First-principles data

With GGA-PBEsol, we obtain for tetragonal MoTiHf4Si4 [P4/m] a ΔE_f of -0.85 eV per atom.
With r²SCAN, we obtain for Ga2Ge2O7 [C2/c] a ΔE_f of -1.93 eV per atom.
Calculations on Nb6AlSi2C3 [Cmcm] with GGA-PBEsol yield a ΔE_f of -0.63 eV per atom.
With LDA, we obtain for tetragonal PdNiCs2C4N4Br2 [I4/mmm] (remark: doubtful: it includes the strain energy of another functional's geometry) a ΔE_f of -0.32 eV per atom.
With optB86b-vdW, we obtain for rhombohedral PtNa2I6 [R-3] (remark: doubtful: it includes the strain energy of another functional's geometry) a ΔE_f of -0.98 eV per atom.
Calculations on Ti2FeCoSb2 [I-42d] with GGA-PBEsol yield a ΔE_f of -0.56 eV per atom.
With GGA-PBEsol, we obtain for rhombohedral Lu4SrBa2O9 [R3] a ΔE_f of -3.31 eV per atom.
Calculations on Heusler alloy Ru2TiGe with r2SCAN+SOC yield a ΔE_f of -0.77 eV per atom.
With HSE, we obtain for orthorhombic SnAg2STe2 [Cmc2_1] a ΔE_f of -0.23 eV per atom.
Calculations on Ta2PtPd4 [C2/m] with r2SCAN+rVV10+SOC (remark: doubtful: it includes the strain energy of another functional's geometry) yield a ΔE_f of -0.52 eV per atom.
With GGA-PBEsol, we obtain for monoclinic Cr3Mn2RbS8 [Cm] a ΔE_f of -0.77 eV per atom.
With GGA-PBEsol, we obtain for tetragonal NbTiHf2N4 [I-4m2] a ΔE_f of -1.70 eV per atom.